DFT results

Q: What does DFT-LDA give for ZrO2 [P42/nmc] (remark: doubtful: it includes the strain energy of another functional's geometry)?
A: The energy relative to the Pca21 phase is 4.01 meV atom⁻¹.